Calculated properties

[r2SCAN+rVV10] wurtzite GaN with 16.7% Sc on the cation sublattice, (0001) film at +2% biaxial strain, one quasi-random Ga40Sc8N48 cell, uniform polarization reversal through the layered hexagonal structure (remark: not checked against measurements): switching barrier = 346.0 meV per formula unit, energy of the reversed state relative to the start, with the dopants left in place = 0.1 meV per formula unit
[r2SCAN+rVV10] wurtzite GaN with Ti on 18.8% of the cation sites and compensating vacancies on 6.25% of the cation sites, stress-free, one quasi-random Ga36Ti9N48 cell, lowest unconstrained path found for polarization reversal in 48 formula units (remark: not checked against measurements): switching barrier = 94.0 meV per formula unit
[r2SCAN+rVV10] wurtzite Al0.67Sc0.33N with Hf on 6.25% of the cation sites and compensating vacancies on 2.08% of the cation sites, stress-free, one quasi-random Al28Sc16Hf3N48 cell, lowest unconstrained path found for polarization reversal in 48 formula units (remark: not checked against measurements): switching barrier = 46.0 meV per formula unit
[HSE06 on r2SCAN+rVV10 geometries] wurtzite GaN with 25% Sc on the cation sublattice, stress-free, one quasi-random Ga36Sc12N48 cell, uniform polarization reversal through the layered hexagonal structure (remark: not checked against measurements): switching barrier = 276.1 meV per formula unit
[DFT-r2SCAN] polar Pca2₁ ZrO2 containing Sr on 3.12% of cation sites together with compensating O-site vacancies on 1.56% of O sites, (111) film at +2% biaxial strain, one quasi-random Zr31SrO63 cell, lowest unconstrained path found for polarization reversal in 32 formula units (remark: not checked against measurements): switching barrier = 23.6 meV per formula unit
[r2SCAN+rVV10] Al,Ce-codoped polar orthorhombic (Pca2_1) HfO2 with Al on 6.25% and Ce on 3.12% of the cation sites and compensating vacancies on 1.56% of the O sites, stress-free, one quasi-random Hf29Al2CeO63 cell, uniform polarization reversal with oxygen crossing the cation planes, through Pbcm (remark: not checked against measurements; includes an atom's hop to another site): switching barrier = 164.5 meV per formula unit, energy of the reversed state relative to the start, with the dopants left in place = 18.2 meV per formula unit, spontaneous polarization (half the charge switched along c) = 75.9 μC/cm²
[DFT-r2SCAN] wurtzite ZnO with titanium substituted on 2.08% of cation sites and a compensating cation-vacancy concentration of 2.08% of cation sites, stress-free, one quasi-random Zn46TiO48 cell, lowest unconstrained path found for polarization reversal in 48 formula units (remark: not checked against measurements): switching barrier = 52.9 meV per formula unit
[DFT-PBEsol] wurtzite ZnO with Mg on 66.7% of the cation sites, stress-free, one quasi-random Mg32Zn16O48 cell, uniform polarization reversal through the layered hexagonal structure (remark: not checked against measurements): switching barrier = 19.3 meV per formula unit, energy of the reversed state relative to the start, with the dopants left in place = -0.3 meV per formula unit
[DFT (LDA)] Pca21-phase ZrO2 with Ce on 12.5% of cation sites, the Ce dopants taking adjacent cation planes normal to the polar phase's c axis in succession, stress-free, Zr28Ce4O64 cell, uniform polarization reversal with the polar and spacer layers swapping roles (remark: not checked against measurements): switching barrier = 9.1 meV per formula unit, energy of the reversed state relative to the start, with the dopants left in place = -0.1 meV per formula unit, spontaneous polarization (half the charge switched along c) = 48.2 μC/cm²
[DFT (LDA)] cation–anion codoped Pca2₁ HfO2 (Ta on 6.25% of cation sites, N on 3.12% of anion sites), stress-free, one quasi-random Hf30Ta2O62N2 cell, uniform polarization reversal with oxygen crossing the cation planes, through Pbcm (remark: not checked against measurements): switching barrier = 164.7 meV per formula unit, energy of the reversed state relative to the start, with the dopants left in place = 3.7 meV per formula unit, spontaneous polarization (half the charge switched along c) = 67.3 μC/cm²
[DFT-r2SCAN] Mg-Ta co-doped wurtzite AlN with 16.7% Mg and 8.33% Ta on the cation sites, (0001) film at -2% biaxial strain, one quasi-random Al36Mg8Ta4N48 cell, uniform polarization reversal through the layered hexagonal structure (remark: not checked against measurements): switching barrier = 480.4 meV per formula unit, energy of the reversed state relative to the start, with the dopants left in place = 6.5 meV per formula unit, spontaneous polarization (half the charge switched along c) = 137.2 μC/cm²
[DFT-r2SCAN] polar Pca2₁ HfO2 containing Pb on 6.25% of cation sites together with compensating O-site vacancies on 3.12% of O sites, stress-free, one quasi-random Hf30Pb2O62 cell, uniform polarization reversal with oxygen crossing the cation planes, through Pbcm (remark: not checked against measurements): switching barrier = 155.8 meV per formula unit, energy of the reversed state relative to the start, with the dopants left in place = 0.1 meV per formula unit, spontaneous polarization (half the charge switched along c) = 66.0 μC/cm²
[DFT (LDA)] polar orthorhombic (Pca21) ZrO2 with Si on 6.25% of the cation sites, stress-free, one quasi-random Zr30Si2O64 cell, uniform polarization reversal with oxygen crossing the cation planes, through Pbcm (remark: not checked against measurements): switching barrier = 166.3 meV per formula unit, energy of the reversed state relative to the start, with the dopants left in place = 0.1 meV per formula unit, spontaneous polarization (half the charge switched along c) = 78.8 μC/cm²
[DFT-PBEsol] La,Ga-codoped polar orthorhombic (Pca2_1) Hf0.5Zr0.5O2 with La on 3.12% and Ga on 3.12% of the cation sites and compensating vacancies on 1.56% of the O sites, stress-free, one quasi-random Hf15Zr15LaGaO63 cell, uniform polarization reversal with oxygen crossing the cation planes, through Pbcm (remark: not checked against measurements): switching barrier = 139.5 meV per formula unit, energy of the reversed state relative to the start, with the dopants left in place = 0.2 meV per formula unit, spontaneous polarization (half the charge switched along c) = 67.0 μC/cm²
[DFT (LDA)] polar o-phase of HfO2 (Pca2_1) with Si substituting 3.12% of the cations and 3.12% of the O sites left vacant without charge compensation, stress-free, one quasi-random Hf31SiO62 cell, uniform polarization reversal with the polar and spacer layers swapping roles (remark: not checked against measurements): switching barrier = 72.3 meV per formula unit, energy of the reversed state relative to the start, with the dopants left in place = 34.7 meV per formula unit, spontaneous polarization (half the charge switched along c) = 53.4 μC/cm²
[r2SCAN+rVV10] polar orthorhombic (Pca21) Hf0.5Zr0.5O2 with Y on 6.25% of the cation sites and compensating vacancies on 1.56% of the O sites, (111) film at +2% biaxial strain, one quasi-random Hf15Zr15Y2O63 cell, uniform polarization reversal through the tetragonal structure (remark: not checked against measurements): switching barrier = 32.6 meV per formula unit, energy of the reversed state relative to the start, with the dopants left in place = 10.9 meV per formula unit, spontaneous polarization (half the charge switched along c) = 43.3 μC/cm², spontaneous polarization (normal to the film) = 24.6 μC/cm²
[r2SCAN+rVV10] polar Pca2₁ HfO2 containing Ba on 3.12% of cation sites together with compensating O-site vacancies on 1.56% of O sites, (001) film at -2% biaxial strain, one quasi-random Hf31BaO63 cell, lowest unconstrained path found for polarization reversal in 32 formula units (remark: not checked against measurements; the path passes a structure below both polar states): switching barrier = 30.6 meV per formula unit
[DFT (LDA)] Pca2₁ Hf0.5Zr0.5O2, (111) film at -3% biaxial strain, one quasi-random Hf16Zr16O64 cell, uniform polarization reversal with the polar and spacer layers swapping roles (remark: not checked against measurements): switching barrier = 32.1 meV per formula unit, spontaneous polarization (half the charge switched along c) = 61.9 μC/cm²
[HSE06 on r2SCAN+rVV10 geometries] cation–anion codoped Pca2₁ Hf0.5Zr0.5O2 (V on 12.5% of cation sites, N on 6.25% of anion sites), stress-free, one quasi-random Hf14Zr14V4O60N4 cell, uniform polarization reversal with oxygen crossing the cation planes, through Pbcm (remark: not checked against measurements): switching barrier = 230.7 meV per formula unit
[HSE06 on r2SCAN+rVV10 geometries] polar Pca2₁ HfO2 with cation-site fractions of 12.5% Ga and 12.5% Ta, stress-free, one quasi-random Hf24Ga4Ta4O64 cell, uniform polarization reversal through the tetragonal structure (remark: not checked against measurements; the tetragonal structure is distorted): switching barrier = 14.2 meV per formula unit
[HSE06 on r2SCAN+rVV10 geometries] Zn-Ti co-doped wurtzite GaN with 8.33% Zn and 8.33% Ti on the cation sites, stress-free, one quasi-random Ga40Zn4Ti4N48 cell, lowest unconstrained path found for polarization reversal in 48 formula units (remark: not checked against measurements): switching barrier = 95.1 meV per formula unit
[r2SCAN+rVV10] wurtzite GaN with Y on 16.7% of the cation sites, (0001) film at +2% biaxial strain, one quasi-random Ga40Y8N48 cell, uniform polarization reversal through the layered hexagonal structure (remark: not checked against measurements): switching barrier = 361.0 meV per formula unit, energy of the reversed state relative to the start, with the dopants left in place = 1.0 meV per formula unit
[r2SCAN+rVV10] polar Pca2₁ HfO2 containing Sr on 3.12% of cation sites together with compensating O-site vacancies on 1.56% of O sites, (111) film at +3% biaxial strain, one quasi-random Hf31SrO63 cell, uniform polarization reversal with the polar and spacer layers swapping roles (remark: not checked against measurements): switching barrier = 49.4 meV per formula unit, energy of the reversed state relative to the start, with the dopants left in place = 8.0 meV per formula unit, spontaneous polarization (half the charge switched along c) = 41.2 μC/cm², spontaneous polarization (normal to the film) = 23.2 μC/cm²
[HSE06 on r2SCAN+rVV10 geometries] polar Pca2₁ HfO2 containing In on 12.5% of cation sites together with compensating O-site vacancies on 3.12% of O sites, stress-free, one quasi-random Hf28In4O62 cell, uniform polarization reversal with the polar and spacer layers swapping roles (remark: not checked against measurements): switching barrier = 64.5 meV per formula unit